Simulation summary

## intermetallic ZrNb9 in No. 83, (501)-oriented surface
r²SCAN results
electron work function: 3.7 eV

## intermetallic YZnSn in No. 194, (10-12)-oriented surface
PBEsol results
electron work function: 4.1 eV

## zirconium tantalum boride (ZrTaB4) in No. 166, (01-18)-oriented surface
r²SCAN results
electron work function: 4.1 eV

## yttrium zirconium nitride (Y2ZrN3) in No. 12, (10-1)-oriented surface
r²SCAN results
electron work function: 1.6 eV

## intermetallic Re2Al in No. 139, (103)-oriented surface
r²SCAN results
electron work function: 5.1 eV

## YGeI in No. 164, (0001)-oriented surface
r²SCAN results
electron work function: 3.9 eV

## strontium rhodium antimonide (SrRh2Sb2) in No. 129, (103)-oriented surface
r²SCAN results
electron work function: 3.9 eV

## zirconium niobium nitride (Zr3NbN4) in No. 12, (101)-oriented surface
r²SCAN results
electron work function: 2.4 eV